DFT results

Calculations on the (0001) surface of beta-Si3N4 (thickness t = 4.4 Å) with HSE06@PBE yield an electron affinity of 4.13 eV. In the lab, Si3N4 (amorphous) shows an electron affinity of 2.1 eV.